First-principles data

| compound | symmetry | case | theory | remark | result |
|---|---|---|---|---|---|
| PtV2 | I4/mmm | (110) slab, d_slab = 9.3 Å | MEAM (force field) | - | γ_surf 2.65 J m⁻² |
| CaPS3 | C2/m | - | r²SCAN+D3(BJ) | - | calculated lowest direct band-gap energy E_dir 2.947 eV |
| Au3Pt | P-6m2 | (11-20) slab, d_slab = 8.4 Å | PET-MAD-S 1.6 (machine-learned potential) | - | γ_surf 1.25 J m⁻² |
| AgAu2Nb | R3m | (11-20) slab, d_slab = 8.7 Å | N12 | - | DOS within ~0.2 eV of E_F 0.660 states/eV per atom |
| Hf2SrBa2O7 | I4/mmm | neutral Hf-site vacancy, 24-atom supercell, elemental reference states | r²SCAN+D3(BJ)-ATM | doubtful: it includes the strain energy of another functional's geometry | E_f 17.39 eV |
| MnRbFrF6 | F-43m | (110) slab, d_slab = 6.3 Å | r²SCAN+rVV10 | doubtful: it includes the strain energy of another functional's geometry | γ_surf 0.19 J m⁻² |
| TaZr3Se8 | C2/m | two-dimensional crystal, layer number N = 1 | r²SCAN+D3(BJ) | - | DOS within ~0.2 eV of E_F 0.306 states/eV per atom |
| Hf3TiS4Se4 | Pm | - | SevenNet-0+D3(BJ) (machine-learned potential) | - | isotropic shear modulus μ (Hill approximation) 22.79 GPa; isotropic Young's modulus in the Voigt–Reuss–Hill (VRH) scheme 57.10 GPa; VRH Poisson's ratio 0.253 |
| WC-type MoN | P-6m2 | Sc substituting for Mo, doped with 12.5% scandium | r²SCAN | - | DOS within ~0.4 eV of E_F 0.435 states/eV per atom |
| Zr4PtGa3 | Pmm2 | Pd substituting for Pt, 1 in 4 | r²SCAN | - | unit-cell parameter a 3.869 angstrom; unit cell dimension b 3.876 angstrom; lattice constant c 10.31 angstrom; mean dopant–neighbour distance over the 9 closest atoms 2.837 angstrom; change in cell volume per atom -0.018 % |
| CuAg2 | P3m1 | Zn substituting for Ag (site 3 of 6), 1 of 24 replaced | PET-OMAD-S (machine-learned potential) | - | substitutional energy -0.22 eV |
| SnNi2LuLa | Cmmm | - | HSE | doubtful: it includes the strain energy of another functional's geometry | enthalpy of mixing ΔH_mix from the P4/mbm end members La2Ni2Sn and Lu2Ni2Sn 28.62 meV per atom |
| PdSe6Br2 | P-1 | Cl substituting for Br, 1 of 6 replaced | HSE06+D3(BJ) | - | calculated largest energy gap near the Fermi level 1.671 eV; calculated energy gap between occupied and unoccupied states 1.671 eV |
| Mo7WN8 | C2/m | - | PET-OMat-S (machine-learned potential) | - | bulk modulus K 358 GPa |
| VSnO4 | I41md | (110) surface, 4.6 Å film | HSE | - | magnetic moment per atom 0.08 μB/atom |
| GaZr5HfSb2 | Amm2 | - | PET-MAD-S 1.6 (machine-learned potential) | - | average volume per atom 22.0 Å^3/atom |